crystal, space group, system, functional, remark, isotropic ⁶⁹Ga hyperfine coupling a [MHz], axial ⁶⁹Ga hyperfine coupling b (A∥ = a + 2b) [MHz]
gallium nitride (GaN), -, "technetium-on-gallium substitution, charge +1, spin 1/2, about Cs symmetry, nucleus: Ga with 4 N at 1.93 to 1.98 Å, 3.15 Å from the atom with the most spin, mean of 4 alike", PBEsol on HSE06 geometries, the isotropic part lacks core polarization, 22.4, 2.02
zinc-blende gallium(III) arsenide, -, "N_As–Si_Ga center, charge 0, spin 1/2, about Cs symmetry, nucleus: Ga with 4 As at 2.44 to 2.51 Å, 4.3 Å from the atom with the most spin, mean of 2 alike", HSE06 hybrid DFT, "this charge is never the stable one; probably depends on the cell's size; rough, as it's sensitive to the k-mesh; the isotropic part lacks core polarization", 216, 4.57
β-Ga2O3, C2/m, "Nb on Ga's site, charge +1, spin 1/2, on the Ga site with 6 O at a mean 2.00 Å, about Cs symmetry, nucleus: Ga with 4 O at 1.82 to 1.85 Å, 3.35 Å from the atom with the most spin, mean of 2 alike", DD-PBE0 on HSE06 geometries, the isotropic part lacks core polarization, 64.7, 2.38
zinc-blende GaP, F-43m, "Ti on Ga's site, charge 0, spin 1/2, about D2 symmetry, nucleus: Ga with 4 P at 2.36 Å, 3.87 Å from the atom with the most spin, mean of 4 alike", r2SCAN on HSE06 geometries, the isotropic part lacks core polarization; in a test radical the isotropic part was over 25% off the all-electron value, 75.8, 2.15
4H-carborundum, "P6₃mc, No. 186", "Ga_Si–Oᵢ center, 4H polytype, charge 0, spin 1/2, on the quasi-cubic site of Si, about Cs symmetry, nucleus: Ga with 3 C at 1.94 to 1.96 Å and 1 O at 2.01 Å, part of the defect, 2.45 Å from the atom with the most spin", HSE06 hybrid DFT, "rough, as it's sensitive to the k-mesh; the isotropic part lacks core polarization", -32.4, 4.24